Calculated properties

BaB6 (space group Pm-3m) by HSE06 -> calculated widest gap in the density of states around EF 0.539 eV, calculated E_LUMO − E_HOMO 0.539 eV
Au4InSn5 (space group C2/m), Li atom occupying an Au lattice site (Li_Au) (next to 2 In and 4 Sn), 1 in 20 by PBEsol -> ΔE_sub -0.02 eV
CaHfAg2Sb4 (space group P4mm) by r2SCAN+D3(BJ)-ATM -> N(E) within ~0.4 eV of EF 0.355 states/eV per atom
Ti2PBi (space group P6_3/mmc), (11-20) surface plane, 3.6 Å film by PBEsol -> work function 4.66 eV
cubic CaSiO3 perovskite, Co atom occupying a Ca lattice site (Co_Ca), 1 in 7 by HSE06 (remark: doubtful: the cell's symmetry or starting geometry may have kept it from a lower structure) -> calculated widest gap in the density of states around EF 4.015 eV, calculated E_LUMO − E_HOMO 4.015 eV
CrAl2 (space group I4_1/amd), (001) surface plane, 11.5 Å film by r2SCAN -> work function 4.61 eV
Rb2ZnTe2 (space group Ibam), As atom occupying a Te lattice site (As_Te), 1 in 12 by r2SCAN -> net spin magnetisation per cell 1 Bohr magnetons, largest atomic spin magnetic moment 0.416 Bohr magnetons
Sc5AsSe5 (space group C2/m) by PBEsol (remark: without LO-TO splitting) -> highest optical phonon frequency at Γ 269 cm⁻¹
Ag2CuSn (space group Pmmn), (100) surface plane, 4.6 Å film by r2SCAN -> calculated band gap Eg 0.00 eV
NiTi2O5 (space group Cmcm), (001) surface, 9.8 Å film by HISS -> largest atomic spin magnetic moment 1.751 Bohr magnetons
VTeSe4, Br atom occupying a Se lattice site (Br_Se) (site 2 of 2) in a sheet, 1 in 24 by PBEsol -> lattice constant a 5.990 Å, b 16.87 Å, height difference Δz between the highest and lowest atoms 3.922 Å, mean distance between the dopant and its 3 nearest neighbours 2.776 Å, relative variation of the area per atom 2.970 %
Cs2OsCl4Br2 (space group I4/mmm), neutral Cl on the Br site (Cl_Br), 36-atom cell by r2SCAN -> net spin magnetisation per cell 8 Bohr magnetons, largest atomic spin magnetic moment 1.558 Bohr magnetons